DFT results

r2SCAN+rVV10 run on PtSrP (P6₃/mmc) finished: heat of formation = -1.2 eV atom⁻¹
an optimally tuned hybrid with spin-orbit coupling run on Li₂GeI₄ (Fmm2) finished: theoretical bandgap = 2.3 eV
r2SCAN+D4 run on ScHI₂ (R3m) finished: theoretical density = 5.18 g/cm3, energy relative to competing phases = 48 meV per atom
DFT-r2SCAN run on TaCo₂CsS₆ (P3̄1m) finished: theoretical density = 4.23 g/cm3, energy relative to competing phases = 47 meV per atom, cohesive energy = 4.48 eV atom⁻¹
DFT-r2SCAN run on YMgPb (P4/nmm) finished: V/N = 26 Å^3/atom
vdW-DF3-opt2 run on Zr4ONCl4 (P-3m1) finished: V/N = 18 Å^3/atom
a learned potential, which relaxed it where DFT didn't run on LuMgCd (P-6m2) finished: MLIP equilibrium volume V_0 = 23.55 Å^3/atom, formation energy from geometry optimization with a machine learning interatomic potential alone = -0.182 eV atom⁻¹, ΔE_hull from MLFF-only structural relaxation = 33 meV per atom
DFT-r2SCAN run on PdYLi (P6̄2m) finished: net spin moment = 0.0 μ_B/atom